Cs2SiTe3 in No. 12 by DFT-PBE → average volume per atom 48.1 Å^3/atom
EuIr4In2Ge4 in No. 121 by DFT-r2SCAN → average volume per atom 19.1 Å^3/atom